Simulation summary

Within LDA on r2SCAN+rVV10 geometries, a shorted capacitor of wurtzite Al0.67Sc0.33N (0001) between Mo(110) electrodes (8 cation planes thick, ordered alloy with zigzag chains of the rarer cation, at -2% biaxial strain, bcc Mo strained to fit the film, abrupt single-domain model) (remark: not checked against measurements; the electrode is strained by up to 6.3%) is found to have an out-of-plane electric field in the film (negative when opposite to the polarization) of 3.2 MV/cm.
the Al/o-HfO2/Al stack in short circuit ((001)-oriented Pca2_1 film, (111)-oriented metal) (8 cation planes thick, fcc Al strained to fit the film, abrupt single-domain model, polarization counted from cubic fluorite) was studied in PBEsol on r2SCAN+rVV10 geometries (remark: not checked against measurements; the electrode is strained by up to 7.3%), where its out-of-plane electric field in the film (negative when opposite to the polarization) equals 1.1 MV/cm.
Within RPBE on r2SCAN+rVV10 geometries, a shorted capacitor of wurtzite Al0.67Sc0.33N (0001) between Pt(111) electrodes (8 cation planes thick, ordered alloy with zigzag chains of the rarer cation, fcc Pt strained to fit the film, single domain, with 1/3 F added for each outermost cation at its top interface, polarized toward the top interface) (remark: not checked against measurements) is found to have an out-of-plane electric field in the film (negative when opposite to the polarization) of -4.2 MV/cm.
a short-circuited metal-insulator-metal stack (metal: Ir(111), insulator: wurtzite Al0.86B0.14N(0001)) (8 cation planes thick, ordered alloy with zigzag chains of the rarer cation, fcc Ir strained to fit the film, abrupt single-domain model) was studied in TASK on r2SCAN+rVV10 geometries (remark: not checked against measurements), where its out-of-plane electric field in the film (negative when opposite to the polarization) equals -4.5 MV/cm.
Within LDA on r2SCAN+rVV10 geometries, a shorted capacitor of polar (Pca21) Hf0.5Zr0.5O2 (001) between Ta-ended TaN(111) electrodes (8 cation planes thick, ordered alloy, rock-salt TaN strained to fit the film, abrupt single-domain model, polarization counted from cubic fluorite, with 1/2 O removed for each outermost cation at its top interface, polarized toward the top interface) (remark: not checked against measurements; an electrode reconstructed) is found to have an out-of-plane electric field in the film (negative when opposite to the polarization) of -1.8 MV/cm.
Within PBEsol on r2SCAN+rVV10 geometries, a wurtzite-type ZnO(0001) capacitor with Ti-terminated TiC(111) electrodes at zero bias (8 cation planes thick, rock-salt TiC strained to fit the film, single domain) (remark: not checked against measurements; the electrode is strained by up to 5.7%; an interface reacted; sensitive to the k-mesh; a band edge is near the Fermi level in r2SCAN+rVV10, so carriers may spill into the film) is found to have an out-of-plane electric field in the film (negative when opposite to the polarization) of 7.7 MV/cm.
Within RPBE on r2SCAN+rVV10 geometries, a short-circuited metal-insulator-metal stack (metal: Pt(111), insulator: wurtzite AlN(0001)) (8 cation planes thick, fcc Pt strained to fit the film, abrupt single-domain model, with 1/3 H added for each outermost cation at its top interface, polarized away from the top interface) (remark: not checked against measurements; an electrode reconstructed) is found to have an out-of-plane electric field in the film (negative when opposite to the polarization) of 0.6 MV/cm.
Within r2SCAN+rVV10, the Ru/o-HfO2/Ru stack in short circuit ((111)-oriented Pca2_1 film, (0001)-oriented metal) (6 cation planes thick, hcp Ru strained to fit the film, abrupt single-domain model, polarization counted from cubic fluorite, with 1/2 H added for each outermost cation at its top interface, polarized away from the top interface) (remark: not checked against measurements) is found to have an out-of-plane electric field in the film (negative when opposite to the polarization) of 0.5 MV/cm.
a metal-ferroelectric-metal stack of (111)-oriented Pca2_1 Hf0.5Zr0.5O2 and Ir(111) electrodes at zero bias (6 cation planes thick, ordered alloy, fcc Ir strained to fit the film, abrupt single-domain model, polarization counted from cubic fluorite, with 1/2 O removed and 1/2 N added for each outermost cation at its top interface, polarized away from the top interface) was studied in TASK on r2SCAN+rVV10 geometries (remark: not checked against measurements), where its out-of-plane electric field in the film (negative when opposite to the polarization) equals 2.3 MV/cm.
Within LDA on r2SCAN+rVV10 geometries, the Mo/o-Hf0.5Zr0.5O2/Mo stack in short circuit ((001)-oriented Pca2_1 film, (110)-oriented metal) (8 cation planes thick, ordered alloy, bcc Mo strained to fit the film, abrupt single-domain model, polarization counted from cubic fluorite, with Nb in place of all the outermost cations and 1/2 O added for each outermost cation at its top interface, polarized toward the top interface) (remark: not checked against measurements) is found to have an out-of-plane electric field in the film (negative when opposite to the polarization) of 0.9 MV/cm.
Within PBEsol on r2SCAN+rVV10 geometries, a shorted capacitor of polar (Pca21) Hf0.5Zr0.5O2 (001) between W(110) electrodes (8 cation planes thick, ordered alloy, bcc W strained to fit the film, abrupt single-domain model, polarization counted from cubic fluorite, with 1/6 O added for each outermost cation at its top interface, polarized away from the top interface) (remark: not checked against measurements) is found to have an out-of-plane electric field in the film (negative when opposite to the polarization) of 2.4 MV/cm.
Within PBEsol on r2SCAN+rVV10 geometries, a shorted capacitor of polar (Pca21) Hf0.5Zr0.5O2 (001) between N-ended NbN(111) electrodes (8 cation planes thick, ordered alloy, rock-salt NbN strained to fit the film, abrupt single-domain model, polarization counted from cubic fluorite) (remark: not checked against measurements; an electrode reconstructed) is found to have an out-of-plane electric field in the film (negative when opposite to the polarization) of 9.4 MV/cm.
the Ru/o-Hf0.5Zr0.5O2/Ru stack in short circuit ((111)-oriented Pca2_1 film, (0001)-oriented metal) (6 cation planes thick, ordered alloy, hcp Ru strained to fit the film, abrupt single-domain model, polarization counted from cubic fluorite, with Zn in place of all the outermost cations and 1 O removed for each outermost cation at its top interface, polarized toward the top interface) was studied in PBEsol on r2SCAN+rVV10 geometries (remark: not checked against measurements), where its out-of-plane electric field in the film (negative when opposite to the polarization) equals 4.9 MV/cm.
the Cu/o-ZrO2/Cu stack in short circuit ((001)-oriented Pca2_1 film, (111)-oriented metal) (8 cation planes thick, fcc Cu strained to fit the film, abrupt single-domain model, polarization counted from cubic fluorite) was studied in RPBE on r2SCAN+rVV10 geometries (remark: not checked against measurements), where its out-of-plane electric field in the film (negative when opposite to the polarization) equals 3.9 MV/cm.
a shorted capacitor of wurtzite Al0.67Sc0.33N (0001) between a tungsten (110) bottom electrode and an aluminum (111) top electrode (8 cation planes thick, ordered alloy with zigzag chains of the rarer cation, bcc W and fcc Al strained to fit the film, abrupt single-domain model, polarized away from the top interface) was studied in LDA on r2SCAN+rVV10 geometries (remark: not checked against measurements; an electrode reconstructed), where its out-of-plane electric field in the film (negative when opposite to the polarization) equals 2.6 MV/cm.
Within RPBE on r2SCAN+rVV10 geometries, a capacitor stack at 0 V (film: wurtzite ZnO (0001), both electrodes: N-terminated MoN (0001)) (8 cation planes thick, NiAs-type MoN strained to fit the film, abrupt single-domain model) (remark: not checked against measurements; an electrode reconstructed; carriers spilled into the film in r2SCAN+rVV10, so barriers and fields reflect a pinned band edge, not the interface) is found to have an out-of-plane electric field in the film (negative when opposite to the polarization) of -2.7 MV/cm.
the TiN/o-Hf0.5Zr0.5O2/TiN stack in short circuit ((001)-oriented Pca2_1 film, N-terminated (111) electrodes) (8 cation planes thick, ordered alloy, rock-salt TiN strained to fit the film, abrupt single-domain model, polarization counted from cubic fluorite, with 1/2 O removed for each outermost cation at its top interface, polarized toward the top interface) was studied in RPBE on r2SCAN+rVV10 geometries (remark: not checked against measurements; an electrode reconstructed), where its out-of-plane electric field in the film (negative when opposite to the polarization) equals 1.2 MV/cm.
FE Hf0.5Zr0.5O2(001) (Pca2_1) between Si-terminated CoSi2(001) plates with no voltage across them (8 cation planes thick, ordered alloy, fluorite-type CoSi2 strained to fit the film, abrupt single-domain model, polarization counted from cubic fluorite, with 1/2 O added and 1/2 H added for each outermost cation at its top interface, polarized away from the top interface) was studied in TASK on r2SCAN+rVV10 geometries (remark: not checked against measurements; the electrode is strained by up to 5.1%; an electrode reconstructed), where its out-of-plane electric field in the film (negative when opposite to the polarization) equals -5.3 MV/cm.
a shorted capacitor of polar (Pca21) ZrO2 (111) between Ru(0001) electrodes (6 cation planes thick, hcp Ru strained to fit the film, abrupt single-domain model, polarization counted from cubic fluorite, with 1/2 O added and 1/2 H added for each outermost cation at its top interface, polarized away from the top interface) was studied in RPBE on r2SCAN+rVV10 geometries (remark: not checked against measurements), where its out-of-plane electric field in the film (negative when opposite to the polarization) equals -0.3 MV/cm.
the W/o-HfO2/W stack in short circuit ((001)-oriented Pca2_1 film, (110)-oriented metal) (8 cation planes thick, bcc W strained to fit the film, abrupt single-domain model, polarization counted from cubic fluorite, with 1/2 O removed and 1/2 N added for each outermost cation at its top interface, polarized toward the top interface) was studied in RPBE on r2SCAN+rVV10 geometries (remark: not checked against measurements), where its out-of-plane electric field in the film (negative when opposite to the polarization) equals -1.7 MV/cm.
a wurtzite-type Al0.86B0.14N(0001) capacitor with Nb-terminated NbN(111) electrodes at zero bias (8 cation planes thick, ordered alloy with zigzag chains of the rarer cation, rock-salt NbN strained to fit the film, single domain) was studied in TASK on r2SCAN+rVV10 geometries (remark: not checked against measurements; an electrode reconstructed; an interface reacted), where its out-of-plane electric field in the film (negative when opposite to the polarization) equals 2.7 MV/cm.
a wurtzite-structured AlN(0001) thin film with ruthenium (0001) top and bottom electrodes shorted together (8 cation planes thick, hcp Ru strained to fit the film, abrupt single-domain model, with 1/3 H added for each outermost cation at its top interface, polarized toward the top interface) was studied in PBEsol on r2SCAN+rVV10 geometries (remark: not checked against measurements), where its out-of-plane electric field in the film (negative when opposite to the polarization) equals 0.8 MV/cm.
Within RPBE on r2SCAN+rVV10 geometries, a short-circuited bottom SrRuO3(001) (SrO-terminated) / tetragonal P4mm BaTiO3(001) / top Pt(001) capacitor (17 cation planes thick, ending in TiO2, cubic perovskite SrRuO3 and fcc Pt strained to fit the film, abrupt single-domain model, polarized away from the top interface, reached by spontaneous reversal from the opposite polarity) (remark: not checked against measurements; sensitive to spin; a band edge is near the Fermi level in r2SCAN+rVV10, so carriers may spill into the film) is found to have an out-of-plane electric field in the film (negative when opposite to the polarization) of -0.7 MV/cm.
Within r2SCAN+rVV10, the TiN/o-ZrO2/TiN stack in short circuit ((001)-oriented Pca2_1 film, Ti-terminated (111) electrodes) (8 cation planes thick, rock-salt TiN strained to fit the film, abrupt single-domain model, polarization counted from cubic fluorite, with 1/2 O added for each outermost cation at its top interface, polarized away from the top interface) (remark: not checked against measurements; a band edge is near the Fermi level in r2SCAN+rVV10, so carriers may spill into the film) is found to have an out-of-plane electric field in the film (negative when opposite to the polarization) of -1.9 MV/cm.
Within RPBE on r2SCAN+rVV10 geometries, a shorted capacitor of tetragonal (P4mm) PbZr0.5Ti0.5O3 (001) between Rh(001) electrodes (16 cation planes thick, ending in (Zr,Ti)O2 below and PbO above, ordered alloy, fcc Rh strained to fit the film, single domain, polarized away from the top interface) (remark: not checked against measurements; the electrode is strained by up to 6.0%; an interface reacted) is found to have an out-of-plane electric field in the film (negative when opposite to the polarization) of -1.4 MV/cm.
Within r2SCAN+rVV10, a wurtzite-type Zn0.67Mg0.33O(0001) capacitor with Al-terminated NiAl(001) electrodes at zero bias (8 cation planes thick, ordered alloy with zigzag chains of the rarer cation, CsCl-type NiAl strained to fit the film, single domain) (remark: not checked against measurements; an interface reacted; sensitive to the k-mesh; carriers spilled into the film in r2SCAN+rVV10, so barriers and fields reflect a pinned band edge, not the interface) is found to have an out-of-plane electric field in the film (negative when opposite to the polarization) of 2.4 MV/cm.
a shorted capacitor of wurtzite AlN (0001) between Ti-ended TiN(111) electrodes (8 cation planes thick, rock-salt TiN strained to fit the film, abrupt single-domain model, with 1/3 N added for each outermost cation at its top interface, polarized away from the top interface) was studied in r2SCAN+rVV10 (remark: not checked against measurements), where its out-of-plane electric field in the film (negative when opposite to the polarization) equals -2.7 MV/cm.
the RuO2/o-Hf0.5Zr0.5O2/RuO2 stack in short circuit ((001)-oriented Pca2_1 film, O-terminated (100) electrodes) (8 cation planes thick, ordered alloy, rutile RuO2 strained to fit the film, abrupt single-domain model, polarization counted from cubic fluorite, with 1 O added for each outermost cation at its top interface, polarized away from the top interface) was studied in TASK on r2SCAN+rVV10 geometries (remark: not checked against measurements; sensitive to spin), where its out-of-plane electric field in the film (negative when opposite to the polarization) equals -11.2 MV/cm.
a shorted capacitor of wurtzite Al0.67Sc0.33N (0001) on Mo(110) and under Ti-ended TiN(111) (8 cation planes thick, ordered alloy with zigzag chains of the rarer cation, bcc Mo and rock-salt TiN strained to fit the film, abrupt single-domain model, polarized toward the top interface) was studied in RPBE on r2SCAN+rVV10 geometries (remark: not checked against measurements; the top electrode is strained by up to 5.6%), where its out-of-plane electric field in the film (negative when opposite to the polarization) equals 3.6 MV/cm.
Within RPBE on r2SCAN+rVV10 geometries, the ZrB2/o-HfO2/ZrB2 stack in short circuit ((001)-oriented Pca2_1 film, Zr-terminated (0001) electrodes) (8 cation planes thick, AlB2-type ZrB2 strained to fit the film, abrupt single-domain model, polarization counted from cubic fluorite) (remark: not checked against measurements) is found to have an out-of-plane electric field in the film (negative when opposite to the polarization) of -3.5 MV/cm.
Within TASK on r2SCAN+rVV10 geometries, a shorted capacitor of polar (Pca21) Hf0.5Zr0.5O2 (111) between Rh(111) electrodes (6 cation planes thick, ordered alloy, fcc Rh strained to fit the film, abrupt single-domain model, polarization counted from cubic fluorite, with 1/2 H added for each outermost cation at its top interface, polarized away from the top interface) (remark: not checked against measurements) is found to have an out-of-plane electric field in the film (negative when opposite to the polarization) of 0.1 MV/cm.
a shorted capacitor of polar (Pca21) Hf0.5Zr0.5O2 (001) between O-ended IrO2(100) electrodes (8 cation planes thick, ordered alloy, rutile IrO2 strained to fit the film, abrupt single-domain model, polarization counted from cubic fluorite, with 1/2 O removed and 1/2 F added for each outermost cation at its top interface, polarized toward the top interface) was studied in LDA on r2SCAN+rVV10 geometries (remark: not checked against measurements; an electrode reconstructed; the film became distorted at an interface), where its out-of-plane electric field in the film (negative when opposite to the polarization) equals -9.1 MV/cm.